Calculated properties

Bi<sub>5</sub>HfO<sub>7</sub>(NO<sub>3</sub>)<sub>4</sub>F (P1, #1); optB86b-vdW; crystal density 6.98 g/cm³
Y<sub>2</sub>V<sub>2</sub>O<sub>7</sub> (Fd-3m, #227); r²SCAN; crystal density 5.21 g/cm³; energy above the convex hull of competing phases 49 meV per atom; cohesive energy 6.65 eV/atom; D(E<sub>F</sub>) 0.09 per eV per atom
MgFeTa<sub>4</sub>O<sub>12</sub> (Cmmm, #65); r²SCAN; crystal density 8.01 g/cm³; energy above the convex hull of competing phases 3 meV per atom; cohesive energy 6.95 eV/atom
KC2Sb (Immm); r²SCAN; crystal density 3.47 g/cm³; energy above the convex hull of competing phases 40 meV per atom; cohesive energy 4.91 eV/atom; D(E<sub>F</sub>) 0.17 per eV per atom
Co<sub>2</sub>O<sub>3</sub> (dicobalt trioxide) (Cm, #8); r2SCAN+U+rVV10; crystal density 5.41 g/cm³; energy above the convex hull of competing phases 250 meV per atom; vs observed: Co2O3 (hexagonal): density = 5.18 g/cm³
Sc<sub>3</sub>Ta<sub>2</sub>S<sub>10</sub> (C2/m, #12); r2SCAN+D4; crystal density 4.19 g/cm³; energy above the convex hull of competing phases 63 meV per atom
CuRh<sub>2</sub>O<sub>4</sub> (I4<sub>1</sub>/amd, #141); r2SCAN+U; crystal density 7.24 g/cm³; energy above the convex hull of competing phases 26 meV per atom; D(E<sub>F</sub>) 0.23 per eV per atom
LiBaAl<sub>3</sub>N<sub>4</sub> (Cm, #8); r2SCAN+rVV10; crystal density 4.35 g/cm³; energy above the convex hull of competing phases 59 meV per atom; cohesive energy 5.12 eV/atom
TlTaO<sub>3</sub> (Pm-3m, #221); r2SCAN+rVV10; crystal density 10.97 g/cm³; cohesive energy 6.29 eV/atom
Mg<sub>16</sub>Ge<sub>16</sub>Sb<sub>31</sub>H (P2, #3); HSEsol; crystal density 4.57 g/cm³; energy above the convex hull of competing phases 126 meV per atom
Nb<sub>2</sub>PtTe<sub>6</sub> (C2/m, #12); r2SCAN+D4; crystal density 7.65 g/cm³; energy above the convex hull of competing phases 34 meV per atom; D(E<sub>F</sub>) 0.22 per eV per atom
CuV<sub>2</sub>O<sub>6</sub> (copper(II) metavanadate) (Pbcn, #60); r²SCAN; crystal density 3.71 g/cm³; energy above the convex hull of competing phases 9 meV per atom; cohesive energy 5.48 eV/atom
Mo24Se31 (P-1); r²SCAN; crystal density 6.53 g/cm³; energy above the convex hull of competing phases 39 meV per atom; cohesive energy 4.47 eV/atom; D(E<sub>F</sub>) 0.53 per eV per atom
Fe3Pt (P4/mmm); r²SCAN; crystal density 11.70 g/cm³; energy above the convex hull of competing phases 38 meV per atom; cohesive energy 5.09 eV/atom; D(E<sub>F</sub>) 0.80 per eV per atom
LaC<sub>9</sub> (Amm2, #38); r2SCAN+rVV10; crystal density 3.69 g/cm³; energy above the convex hull of competing phases 30 meV per atom; cohesive energy 7.45 eV/atom; D(E<sub>F</sub>) 0.21 per eV per atom
NaSbSe<sub>2</sub> (P2<sub>1</sub>/c, #14); r2SCAN+rVV10; crystal density 4.79 g/cm³; energy above the convex hull of competing phases -55 meV per atom; cohesive energy 3.08 eV/atom; vs observed: NaSbSe2 (β, NaCl type, high-temperature modification, Fm-3m): density = 4.73 g/cm³ (X-ray density)